IrSn/3C-SiC(110) Schottky junction
functional: r2SCAN meta-GGA
areal energy density of the interface: 1.53 J m⁻²

TiSi/InAs(110) Schottky junction
functional: r2SCAN meta-GGA
areal energy density of the interface: 0.84 J m⁻²

MoSi2/AlAs(001) Schottky junction
functional: r2SCAN meta-GGA
areal energy density of the interface: 2.19 J m⁻²

ZrSi2/BeTe(110) Schottky junction
functional: r2SCAN meta-GGA
areal energy density of the interface: 0.72 J m⁻²

Zr5Si3/Si(110) Schottky junction, with Pt segregation
functional: r2SCAN meta-GGA
areal energy density of the interface: 0.21 J m⁻²

V3Pd on ZnTe(001)
functional: r2SCAN meta-GGA
areal energy density of the interface: 1.07 J m⁻²

ErSb/AlAs(001) Schottky junction
functional: r2SCAN meta-GGA
areal energy density of the interface: 0.71 J m⁻²

NbRh on 3C-SiC(001)
functional: r2SCAN meta-GGA
areal energy density of the interface: 1.33 J m⁻²

Pt3In/Ga2AsSb(001) Schottky junction
functional: r2SCAN meta-GGA
areal energy density of the interface: 0.03 J m⁻²

C49-TiSi2 on Si(001), with segregated Sr
functional: r2SCAN meta-GGA
areal energy density of the interface: 1.35 J m⁻²

Zr2Si on Si(111), with segregated As
functional: r2SCAN meta-GGA
areal energy density of the interface: 0.66 J m⁻²

PtTe/CdZnTe2(110) Schottky junction
functional: r2SCAN meta-GGA
areal energy density of the interface: 0.69 J m⁻²

Pb/InAlAs2(110) Schottky junction
functional: r2SCAN meta-GGA
areal energy density of the interface: 0.54 J m⁻²

Ni2In3/GaN(000-1) Schottky junction
functional: r2SCAN meta-GGA
areal energy density of the interface: 1.62 J m⁻²

Y3Si5 on ZnTe(001)
functional: r2SCAN meta-GGA
areal energy density of the interface: 0.06 J m⁻²

V2C/ZnO(10-10) Schottky junction
functional: r2SCAN meta-GGA
areal energy density of the interface: 1.69 J m⁻²